Task: estimate the DFT (r2SCAN) result for CaY2HfN4 in P2/m.
Answer: quadrupole coupling size (Hf) 1430 MHz and highest NQR line (Hf) 304 MHz

Q: What does DFT (r2SCAN) give for RbK2Rh3F12 in R-3m?
A: The quadrupole coupling size (K) is 2.56 MHz, the highest NQR line (K) is 1.28 MHz, the field gradient Vzz (Rh) is -13.0 ×10²¹ V/m² and the field gradient's asymmetry (Rh) is 0.04.

Task: estimate the DFT (r2SCAN) result for the cesium sodium iridium hydride Cs2NaIrH6 in P-3m1, trigonal.
Answer: quadrupole coupling size (Na) 9.87 MHz, highest NQR line (Na) 4.94 MHz, field gradient Vzz (H) 1.14 ×10²¹ V/m², field gradient's asymmetry (H) 0.10, quadrupole coupling size (H) 0.079 MHz and highest NQR line (H) 0.061 MHz

Task: estimate the DFT (r2SCAN) result for the gadolinium cobalt boride GdCoB4 in Pbam, orthorhombic.
Answer: quadrupole coupling size (Co) 58.8 MHz and highest NQR line (Co) 12.4 MHz

Task: estimate the r2SCAN+U+rVV10 result for Rb2MnI2Cl4 in I4/mmm, tetragonal.
Answer: quadrupole coupling size (Mn) 25.3 MHz, highest NQR line (Mn) 7.60 MHz, field gradient Vzz (I) 78.7 ×10²¹ V/m², field gradient's asymmetry (I) 0.00, quadrupole coupling size (I) 1309 MHz and highest NQR line (I) 393 MHz

Task: estimate the r2SCAN+U result for the strontium tantalum molybdenum oxide Sr2TaMoO6 in P21/c, monoclinic.
Answer: quadrupole coupling size (Ta) 119 MHz, highest NQR line (Ta) 24.3 MHz, field gradient Vzz (Mo) 0.53 ×10²¹ V/m², field gradient's asymmetry (Mo) 0.17, quadrupole coupling size (Mo) 0.283 MHz and highest NQR line (Mo) 0.084 MHz

Task: estimate the DFT (r2SCAN) result for NaLiY2F8 in Cmcm.
Answer: quadrupole coupling size (Li) 0.190 MHz, highest NQR line (Li) 0.096 MHz, field gradient Vzz (Y) -4.28 ×10²¹ V/m² and field gradient's asymmetry (Y) 0.07

Task: estimate the r2SCAN+U result for BaCoAtO6 in P312, trigonal.
Answer: quadrupole coupling size (O) 7.82 MHz and highest NQR line (O) 2.13 MHz

Task: estimate the DFT (r2SCAN) result for the Ti-Zn-Al compound Ti3Zn2Al in P4/mmm, tetragonal.
Answer: quadrupole coupling size (Al) 8.93 MHz and highest NQR line (Al) 2.68 MHz

Task: estimate the DFT (r2SCAN) result for the tantalum chromium aluminum carbide TaCrAlC in P63mc, hexagonal.
Answer: quadrupole coupling size (Cr) 6.20 MHz, highest NQR line (Cr) 3.11 MHz, field gradient Vzz (Al) -3.78 ×10²¹ V/m², field gradient's asymmetry (Al) 0.03, quadrupole coupling size (Al) 13.4 MHz and highest NQR line (Al) 4.02 MHz

Q: What does DFT (r2SCAN) give for LuMo6Se8 Chevrel phase?
A: The quadrupole coupling size (Mo) is 1.77 MHz and the highest NQR line (Mo) is 0.481 MHz.

Q: What does DFT (r2SCAN) give for AlVO4 (aluminum vanadate) in Pnc2, orthorhombic?
A: The quadrupole coupling size (V) is 8.58 MHz and the highest NQR line (V) is 1.72 MHz.

Q: What does DFT (r2SCAN) give for WC-type vanadium nitride?
A: The quadrupole coupling size (N) is 0.071 MHz and the highest NQR line (N) is 0.053 MHz.

Q: What does r2SCAN+rVV10 give for the barium iridium gold nitride Ba2IrAuN in P4/mmm, tetragonal?
A: The quadrupole coupling size (N) is 2.08 MHz and the highest NQR line (N) is 1.56 MHz.

Task: estimate the DFT (r2SCAN) result for the calcium nickel ruthenium phosphide Ca2Ni3RuP4 in P-4m2, tetragonal.
Answer: quadrupole coupling size (Ru) 38.0 MHz and highest NQR line (Ru) 11.4 MHz

Task: estimate the r2SCAN+rVV10 result for MgIn2Te4 (magnesium indium telluride) in P-42m, tetragonal.
Answer: quadrupole coupling size (In) 32.6 MHz, highest NQR line (In) 5.42 MHz, field gradient Vzz (Te) -32.6 ×10²¹ V/m² and field gradient's asymmetry (Te) 0.54

Q: What does r2SCAN+rVV10 give for the lithium indium hafnium chloride LiInHfCl6 in P-31c, trigonal?
A: The quadrupole coupling size (In) is 28.1 MHz, the highest NQR line (In) is 4.68 MHz, the field gradient Vzz (Hf) is -1.29 ×10²¹ V/m², the field gradient's asymmetry (Hf) is 0.00, the quadrupole coupling size (Hf) is 105 MHz and the highest NQR line (Hf) is 22.5 MHz.

Q: What does r2SCAN+rVV10 give for C20H14F4I2N2O4 in P-1, triclinic?
A: The quadrupole coupling size (I) is 2213 MHz and the highest NQR line (I) is 663 MHz.

Task: estimate the DFT (r2SCAN) result for the lanthanum iridium zinc phosphide La2Ir4ZnP3 in P-4m2, tetragonal.
Answer: quadrupole coupling size (Zn) 0.534 MHz and highest NQR line (Zn) 0.160 MHz

Task: estimate the r2SCAN+rVV10 result for Ca2ZnBiSb in Pmmn.
Answer: quadrupole coupling size (Zn) 31.6 MHz, highest NQR line (Zn) 9.44 MHz, field gradient Vzz (Bi) 22.4 ×10²¹ V/m², field gradient's asymmetry (Bi) 0.96, quadrupole coupling size (Bi) 229 MHz and highest NQR line (Bi) 35.2 MHz

Task: estimate the r2SCAN+rVV10 result for LiNpI6 in P-31m.
Answer: quadrupole coupling size (I) 339 MHz and highest NQR line (I) 99.2 MHz

Task: estimate the DFT (r2SCAN) result for the barium calcium zinc silicide BaCaZn2Si2 in P-3m1, trigonal.
Answer: quadrupole coupling size (Ca) 0.075 MHz, highest NQR line (Ca) 0.016 MHz, field gradient Vzz (Zn) 11.7 ×10²¹ V/m², field gradient's asymmetry (Zn) 0.00, quadrupole coupling size (Zn) 34.4 MHz and highest NQR line (Zn) 10.3 MHz

Task: estimate the DFT (r2SCAN) result for the calcium aluminum nitride Ca3AlN3 in P63/m, hexagonal.
Answer: quadrupole coupling size (Al) 25.7 MHz, highest NQR line (Al) 7.72 MHz, field gradient Vzz (N) -1.68 ×10²¹ V/m², field gradient's asymmetry (N) 0.32, quadrupole coupling size (N) 0.831 MHz and highest NQR line (N) 0.689 MHz

Task: estimate the DFT (r2SCAN) result for BaCa3Zn4 in P4/mmm.
Answer: quadrupole coupling size (Zn) 4.11 MHz and highest NQR line (Zn) 1.16 MHz